Fe5Co (P-1) was studied in HSE06, where its DOS within ~0.4 eV of E_F equals 0.408 states/eV per atom, its spin polarization ratio near the Fermi energy equals -47.47 % and its maximum spin magnetic moment on a single atom equals 3.188 μ_B.

Within GGA-PBEsol, CuPt5 (P4/mmm) is found to have a DOS within ~0.2 eV of E_F of 1.538 states/eV per atom.

Within r²SCAN, PdYMg (P-62m) is found to have a DOS within ~0.2 eV of E_F of 0.757 states/eV per atom.

Within HSE06, Pb2Sb2O4ICl (Amm2) is found to have a G_VRH of 19.65 GPa, a polycrystalline Young's modulus (Hill) of 49.39 GPa, an E_mix (ref. PbSbO2I and PbSbO2Cl, both Cmcm) of 13.83 meV/atom, a Poisson's ratio from the Hill-averaged bulk and shear moduli of 0.257, a longitudinal acoustic velocity (polycrystalline average) of 2.940 km s⁻¹ and a polycrystalline transverse sound velocity of 1.682 km s⁻¹.

The (001) surface of Y2HfP3 (I4/mmm) (16.3 Å film) was studied in HSE06, where its calculated band gap equals 0.00 eV.

Within SevenNet-0 (machine-learned potential), InZn2AgSr(100) (Imm2) (film 4.3 angstroms in thickness) is found to have a surface energy γ of 0.58 J/m^2.

Within r²SCAN, AlW4Ta5 (P4/mmm) is found to have a unit-cell edge length a of 3.275 Å, a cell length c of 15.66 Å, a D_calc of 16.48 g/cm^3, a mean distance to the closest neighbouring atom of 2.777 Å and a minimum atomic pair distance r_min of 2.740 Å.

Within GGA-PBEsol, InCuAg3 (Pnma) is found to have a frequency of the lowest Γ-point optical mode (negative values denote imaginary frequencies) of 21.87 cm⁻¹.

A neutral Te-on-Ge antisite in Y3GeTe2 (P-3m1) (24-atom cell, from the pure elements) was studied in vdW-DF3-opt2 (remark: doubtful: it includes the strain energy of another functional's geometry), where its defect formation enthalpy ΔH_f equals -0.74 eV.

pyrochlore Lu2Ge2O7 was studied in r²SCAN, where its E_form equals -2.88 eV/atom.

Within HSE06, CoHfGe(001) (Pnma) (film 3.6 angstroms in thickness) (remark: doubtful) is found to have a workfunction of 3.70 eV.

Within PET-MAD-S 1.6 (machine-learned potential), lutetium replacing lead (Lu_Pb) (site 2 of 2) in Pb3O4 (Pbam) (substitution level 1/12) is found to have a substitution energy E_sub of -5.04 eV.

InMg3Co (P4/mmm) was studied in RPA@r²SCAN, where its E_form equals 0.23 eV/atom.

Within r²SCAN, CaLaAlS4 (P21/m) is found to have an average volume per atom of 23.5 Å3/atom.

Sr substituting for Ba (site 2 of 2) in Ba3Hf2BiO9 (P-3) (1 in 9) was studied in GGA-PBEsol (remark: doubtful: the average over energy may be far from the value at the Fermi level itself, and can even change the other way), where its DOS within ~0.4 eV of E_F equals 0.180 states/eV per atom.

Br substituting for Te (next to 3 Sc) in Sc2GeSb2Te7 (P-3m1) (1 in 21) was studied in MGGAC (remark: doubtful), where its total spin magnetic moment of the cell equals 1 μ_B and its maximum spin magnetic moment on a single atom equals 0.204 μ_B.

WTi5Ge2Si2(010) (Cmmm) (film 4.4 angstroms in thickness) was studied in HSE06, where its workfunction equals 3.78 eV.

Zinc replacing silver (Zn_Ag) (site 1 of 2) in SnAg3 (I4/mmm) (substitution level 1/24) was studied in r²SCAN, where its substitution energy E_sub equals 0.29 eV.

Calcium replacing magnesium (Ca_Mg) (11-fold site) in CuAg2Mg4 (R-3m) (substitution level 1/16) was studied in MS1, where its DOS within ~0.4 eV of E_F equals 0.335 states/eV per atom.

Ni3Co (R-3m) was studied in GGA-PBEsol, where its longitudinal acoustic velocity (polycrystalline average) equals 6.424 km s⁻¹, its polycrystalline transverse sound velocity equals 3.506 km s⁻¹ and its θ_D^el equals 533.6 K.

Within r²SCAN+rVV10, ZnCdMgTe3(010) (Imm2) (film 4.5 angstroms in thickness) is found to have a surface energy γ of 0.36 J/m^2.

NbLi2F6(10-10) (P-31m) (film 4.3 angstroms in thickness) was studied in PET-MAD-S 1.6 (machine-learned potential), where its surface energy γ equals 0.40 J/m^2.

MoTiS4 (Cm) was studied in LDA, where its DOS within ~0.4 eV of E_F equals 0.399 states/eV per atom.

Within PET-MAD-S 1.6 (machine-learned potential), bismuth replacing selenium (Bi_Se) (next to 1 Mo and 2 W) in MoTiW2Se8 (Pmm2) (substitution level 1/16) (remark: doubtful: it includes the strain energy of another functional's geometry) is found to have a substitution energy E_sub of 1.96 eV.